{"compound": "low-density non-crystalline InGaZnO4 (mass density 5.24 g/cm³)", "system": "O atom (bonded to 1 In, 1 Ga and 1 Zn; 3.92 Å from the defect) at interstitial H (charge -1; as H on metal; nearest metals Zn at 1.8 Å, In at 1.9 Å, In at 2.8 Å, Ga at 2.8 Å and In at 3.1 Å)", "method": "r2SCAN", "remark": "such values missed their lab check; a learned potential made the glass; usually not the lowest form at this charge; the sign means little, as η is near 1", "quadrupole coupling C_Q of ¹⁷O [MHz]": 4.42, "field-gradient asymmetry η": 0.90}